compound, space group, case, theory, remark, result
Ru(CH3C(O)CHC(CH2)O) adsorbed on Ru(10-15), -, -, rev-vdW-DF2, -, "shortest adsorbate-surface Ru-Ru bond length 2.49 Å; d(C_ads–Ru_surf), shortest 2.20 Å; d(O_ads–Ru_surf), shortest 1.98 Å; longest C–C bond in the adsorbed species 1.51 Å; r(Ru–O) within the adsorbate 2.00 Å; max. C-O bond length (adsorbate) 1.35 Å"
polar orthorhombic (Pca21) ZrO2, -, (011) film at +2% biaxial strain, r2SCAN+rVV10, -, mean Z* of Zr 5.37 e; mean Z* of O -2.68 e
silicon (001)-2x1 passivated with hydrogen except at the sites involved, -, "reaction SiF4(g) → SiF3* + F* (dissociative adsorption) at the two atoms of one dimer (bare Si and bare Si), simulation cell of area 2.36 nm²", rev-vdW-DF2//r2SCAN+rVV10, r2SCAN+rVV10 missed its lab check on barriers, ΔE‡ relative to the adsorbed reactants 0.27 eV; relative energy of the TS (separated reactants = 0) 0.03 eV; activation energy of the backward reaction 1.91 eV; overall ΔE‡ (greatest rise from any state to any that follows it) 0.27 eV
first intermediate in the aqueous oxidation of the Si-H bond of SiH2F-H by H2O2, -, "3 further explicit waters, etchant at 1 mol/L, multistep oxidation; at this point: adduct", ωB97M-V/SMD//B3LYP-D4, -, Si-H WBO (bond to leaving group) 0.91; IAO charge on the central Si atom 1.07 e; intrinsic atomic orbital (IAO) charge of the departing hydrogen -0.19 e; Wiberg bond order of the new Si–O bond 0.21
perovskite-phase SrTiO₃ with Ba occupying 1 of the Sr sites in 4 formula units, -, "(111) layer, in-plane strain εxx = εyy = -2%, Pm space group", r2SCAN+rVV10, not checked against measurements; for one orientation of the dopants, max. O displacement from ideal site 0.05 Å
"P42/nmc tetragonal ZrO₂, Ga on 6.25% of cation sites, compensating O vacancies on 1.56% of O sites", -, "epitaxially strained to the (001) plane of the polar phase at -1% biaxial strain, in its own lowest-energy orientation, single Zr₃₀Ga₂O₆₃ SQS", DFT-r2SCAN, not checked against measurements, smallest pseudocubic lattice constant 5.011 Å; median of the three pseudocubic lattice parameters 5.102 Å; largest of the three pseudocubic cell lengths 5.228 Å
gaseous InH2Cl⁺, -, "doublet, cation of: chlorodihydridoindium", ωB97X-D3(BJ), -, vibrational zero-point energy 0.252 eV
Ru2Al3, I4/mmm, "Ni on Al's site, the 2a Al site", r2SCAN + defect scattering theory, not checked against measurements, Tr(Δρ0)/(3c) (c → 0) 51.1 μΩ cm per at.%; specific residual resistivity along the a axis (dilute limit) 40.8 μΩ cm per at.%; dilute-limit defect resistivity per at.% for current along c 71.6 μΩ cm per at.%
amorphous indium gallium zinc oxide with an atomic ratio of In:Ga:Zn = 3:2:1, -, "In atom (neighbours O at 2.11, 2.12, 2.17, 2.17 and 2.21 Å; nearest metal Ga at 3.06 Å; 2.15 Å from the defect) at an O vacancy (charge +1; the missing O was bonded to 1 In and 2 Ga; nearest metals In at 2.1 Å, Ga at 2.2 Å, Ga at 2.4 Å, Ga at 3.2 Å and In at 3.8 Å)", DFT-r2SCAN, a learned potential made the glass; this form is never the stable one in HSE06, integrated s spin density within the atom's PAW sphere 0.003 electrons; on-site p spin magnetisation within the PAW radius 0.003 electrons; net spin of d character in the atom's projector augmented-wave sphere 0.002 electrons
"Sn–N bond-breaking step in wet etching of surface-oxidized tin nitride by aqueous H₂O₂ (Sn(OH)₃-NHSn(OH)₃ cluster, no O–O scission)", -, "extra explicit H2O: 3, etchant: 1 mol/L, path: alternative to lowest found, mechanism: metal binds incoming group first", r2SCAN-D4/SMD//B3LYP-D4, "this method missed its lab check; the metal has fewer neighbors than in many solids, so may react far more easily than its film; the metal may hold too few waters; ωB97M-V's barriers on metals are below measured ones; forms with a further bridge, which can be much lower, were left out", "effective activation Gibbs energy at 25 °C (maximum rise above the lowest preceding minimum, reactants included) 126.6 kJ mol⁻¹"
bare Ir(111), -, "reaction BH3 → BH2* + H* (dissociative adsorption), 1.02 nm² cell", rev-vdW-DF2//r2SCAN+rVV10, not checked against measurements; other bonds change too, reaction energy relative to the separated reactants -2.93 eV
second intermediate in the aqueous cleavage of the Ge-Ge bond of Ge(OH)3-GeH3 (a cluster model of germanium) by water, -, "3 further explicit waters, in pure water, associative path; at this point: with the bond broken and a new group on the center", B3LYP-D4/C-PCM, -, interatomic distance r(Ge-Ge) for the bond to the departing group 4.201 Å